{"formula": "ordered NiSe1.5S0.5", "sg": "No. 12", "case": "ordered C2/m structure with 33% unlike-atom pairs", "xc": "BEEF-vdW", "remark": "doubtful: it includes the strain energy of another functional's geometry", "total energy with respect to the C2/m configuration with 42% unlike-atom pairs [meV/atom]": 0.748}
{"formula": "Pb3SnS4", "sg": "C2/c", "xc": "SCAN", "remark": "doubtful: it includes the strain energy of another functional's geometry", "total energy with respect to the C2/m configuration with 42% unlike-atom pairs [meV/atom]": -0.119}